Computed values

C on Si's site near the interface of nitrided SiO2 on 4H-SiC(11-20) (in 4H-SiC, 3.7 Å from interface 2, site coordinated by 4 C) was studied in HISS (remark: one site in one model; one charge is only metastable; the same calculation in HSE06 missed its lab check), where its E<sub>t</sub> − E<sub>v</sub> (-1/-2), 4H-SiC equals 3.88 eV. H_i near the Al<sub>2</sub>O<sub>3</sub>/4H-SiC(0001) interface (3.7 Å into the amorphous Al2O3 from interface 1, the Si face, (0001), of 4H-SiC against Al2O3, bonded to 1 O at charge +1, bonded to 2 Al at charge -1) was studied in HSE06 (remark: one site in one model; a metastable level; its depth differs with its charge; this method missed its lab check), where its E<sub>t</sub> − E<sub>v</sub> (0/-1), 4H-SiC equals 0.45 eV, its E<sub>C</sub> − ε(0/-1) of 4H-SiC equals 2.69 eV, its Fermi level above the amorphous Al<sub>2</sub>O<sub>3</sub> VBM at which charge states 0 and -1 have equal formation energy equals 2.40 eV and its thermodynamic transition level (0/-1), energy below the conduction band minimum of amorphous Al<sub>2</sub>O<sub>3</sub> equals 3.04 eV.